At the r2SCAN meta-GGA level, the (0001) surface of YZr2 (P6/mmm) shows a surface energy σ of 1.59 J/m2.